| formula | symmetry | case | functional | remark | result |
|---|---|---|---|---|---|
| loss of one Cl atom from adsorbed SiCl2N(CH3)2 to the surface, forming SiClN(CH3)2* and Cl*, on Si-terminated TiSi2 (C54) (111) | - | - | r2SCAN+rVV10//rev-vdW-DF2 | not checked against measurements | reaction energy with each species adsorbed separately 0.41 eV |
| single Cu adatom at an A-type step on Cu(111) with 50% Sb in the edge row, at every other site | - | - | transition-state theory on r2SCAN+rVV10 | this method missed its lab check on barriers; the adatom is metastable, as it's lower once it enters or rearranges the surface; the added element's arrangement is assumed; only a scale, as the barrier is under 3 kT | terrace diffusion hop rate per path at 250 °C 2.2e+11 s⁻¹; terrace diffusion hop rate per path at 400 °C 3.5e+11 s⁻¹ |
| pristine Ru(0001) | - | reaction Ru(tmm)(CO)3 → Ru(tmm)(CO)2* + CO* (Ru(tmm)(CO)3 = tricarbonyl(trimethylenemethane)ruthenium) at a full inhibitor layer of 3-hexyne (bound by hexyne → C6H9* + ½ H2; 3.2 per nm²), 1.57 nm² cell | r2SCAN+rVV10 | - | transition-state Bader charge of the reacting C atom 1.11 e |
| water-solvated HNO2 | - | singlet, protonated at O; ligand, in any protonation state: nitrite | B3LYP-D4/C-PCM with 12 explicit outer waters | - | average number of solute–outer water hydrogen bonds with the solute as donor 1; average number of H-bonds accepted from outer-shell waters 1.3 |
| the gas-phase reaction Sc(dmap)3 → Sc(dmap)2 + dmap | - | dmap: 1-dimethylamino-2-propoxo | ωB97M(2)//PBE0-D3(BJ) | not checked against measurements; the functionals disagree widely | enthalpy of bond dissociation at 298 K 526.0 kJ mol⁻¹ |
| gaseous ZrCl(OH) | - | name: chloro(hydroxo)zirconium | ωB97M-V//ωB97X-D3(BJ) | a ground state's spin is unsure | 2S+1 (ground state) 3 |
| Ta4N3 | I4/mmm, #139 | Ru interstitial, an ordered alloy | PBEsol on r2SCAN geometries | not checked against measurements | solution energy of Ru relative to bulk Ru 5.93 eV |
| elementary step Zn(C2H5)F* + * → Zn(C2H5)* + F* on Mo(110) | - | - | harmonic transition-state theory on rev-vdW-DF2 | this method missed its lab check on barriers; no saddle, as the path falls straight to the products | log10 of the reverse rate constant in s⁻¹ at 300 °C, per site at unit coverages 8.5; log10 of the reactive sticking probability at 300 °C 0.0 |